Calculated properties

At the r²SCAN+rVV10 level, CuPdS4 (space group P-1) shows a mean Bader basin volume V_Bader of Cu of 13.0 Å^3, a mean Bader basin volume V_Bader of Pd of 18.4 Å^3 and a mean Bader basin volume V_Bader of S of 20.9 Å^3.

According to DFT-r2SCAN, Ba2ZrVS6 (space group Fm-3m, cubic) has a mean Bader basin volume V_Bader of Ba of 26.3 Å^3, a mean Bader basin volume V_Bader of Zr of 12.1 Å^3, a mean Bader basin volume V_Bader of V of 8.9 Å^3 and a mean Bader basin volume V_Bader of S of 26.6 Å^3.

According to DFT-r2SCAN, CeZn5 (space group P6/mmm, hexagonal) has a mean Bader basin volume V_Bader of Ce of 22.0 Å^3 and a mean Bader basin volume V_Bader of Zn of 16.5 Å^3.

At the r²SCAN+rVV10 level, Rb6OBr3 (space group R-3c) shows a mean Bader basin volume V_Bader of Rb of 32.4 Å^3, a mean Bader basin volume V_Bader of O of 19.9 Å^3 and a mean Bader basin volume V_Bader of Br of 49.5 Å^3.

According to DFT-r2SCAN, ZrTiNb (space group I212121, orthorhombic) has a mean Bader basin volume V_Bader of Zr of 18.7 Å^3, a mean Bader basin volume V_Bader of Ti of 15.5 Å^3 and a mean Bader basin volume V_Bader of Nb of 25.1 Å^3.

According to r²SCAN+rVV10, Ba2SrAs (space group R3m) has a mean Bader basin volume V_Bader of Ba of 38.0 Å^3, a mean Bader basin volume V_Bader of Sr of 89.9 Å^3 and a mean Bader basin volume V_Bader of As of 46.7 Å^3.

According to DFT-r2SCAN, La2CoZn16 (space group R3m) has a mean Bader basin volume V_Bader of La of 22.2 Å^3, a mean Bader basin volume V_Bader of Co of 14.5 Å^3 and a mean Bader basin volume V_Bader of Zn of 15.5 Å^3.